With HSE, we obtain for Cs2TlAlCl6 (space group Fm-3m, cubic) (+1.5% biaxial strain in the (111) plane, other dimensions held) (remark: doubtful) a conduction-band effective mass of 0.46 mₑ.

With GGA-PBEsol, we obtain for Al4PAs3 (space group Amm2) a conduction-band effective mass of 0.30 mₑ.

Calculations on In5Br4I (space group C2/m) with GGA-PBEsol (remark: doubtful) yield a conduction-band effective mass of 0.22 mₑ.

Calculations on Cd3SnSi2O8 (space group C2/m) with GGA-PBEsol yield a conduction-band effective mass of 0.68 mₑ.